Computed values

Bi₆O₁₂W (R3̄) by r2SCAN+rVV10 => average volume per atom 15.2 Å3/atom
calcium dialuminate (C2/c) by r2SCAN+rVV10 => magnetic moment per atom 0.00 μB/atom
Cd₂Hg₂Se₃Te(201) surface (C2) by r2SCAN+rVV10 => E_surf 0.35 J/m2
Mo₅N₉Ta (Cm) by r2SCAN => enthalpy of formation -0.66 eV/atom
GeHfK₂O₅ (Cmcm) by r2SCAN => optical dielectric constant calculated with r2SCAN 3.30
BCdO₃Rb (P2₁3) by r2SCAN+rVV10 => average volume per atom 16.4 Å3/atom
KZr2N3 (I4/mmm) by r2SCANh => computed E_g^dir 2.20 eV, computed E_g (with SOC) 2.16 eV, crystal density 4.65 g/cm^3, decomposition energy ΔE_d (compound minus competing phases) -116 meV per atom
InPt(101̄) surface (C2/m) by r2SCAN => E_surf 1.19 J/m2